{"formula": "InGa4Al3N8", "sg": "Cm", "case": "+3% uniaxial strain along [001], other dimensions held", "xc": "r²SCAN", "electron effective mass [m_e]": 0.20}